DFT results

Q: What does PBE+D3(BJ) give for CuAu-ordered InGaSb2 (P-4m2)?
A: The calculated gap between filled and empty levels is 0.000 eV.

Task: estimate the HSE06 result for a neutral vacant Mo site in WMoS$_2$Se$_2$ (P$\bar{6}$m2) (24-atom supercell) (remark: doubtful: the moment doesn't fit the electron count, so bands are partly filled on this k-mesh).
Answer: calculated gap between filled and empty levels 0.000 eV, net spin moment of the cell 1.5 μB and largest spin moment on one atom 0.182 μB

Q: What does HSE06 give for a P atom occupying a S lattice site (site 1 of 2) in SnSSe (P3m1) (substituted fraction x = 1/8) (remark: doubtful: the step to a band edge, which was taken from another method's bands, may not hold here)?
A: The calculated gap between filled and empty levels is 0.000 eV.

Q: What does PBE give for an O atom occupying a N lattice site (site 3 of 4) in indium gallium nitride (InGa$_2$N$_3$) (R3) (16.7% O substitution)?
A: The calculated gap between filled and empty levels is 0.000 eV.

Task: estimate the WC result for a Bi atom occupying a Sn lattice site (site 3 of 3) in SnSiGe$_2$ (P3m1) (substituted fraction x = 1/9).
Answer: calculated gap between filled and empty levels 0.000 eV

Task: estimate the r²SCAN result for indium antimonide (InSb).
Answer: calculated gap between filled and empty levels 0.017 eV

Task: estimate the rev-vdW-DF2 result for a Cl atom occupying a Se lattice site (next to 3 Sc) in lead scandium selenide (Pb$_2$Sc$_2$Se$_5$) (P$\bar{3}$m1) (substituted fraction x = 1/20).
Answer: calculated gap between filled and empty levels 0.000 eV

Task: estimate the r2SCAN+D3(BJ) result for a neutral vacant Bi site (site 1 of 3) in BiSbTe$_3$ (P1) (30-atom supercell).
Answer: calculated gap between filled and empty levels 0.000 eV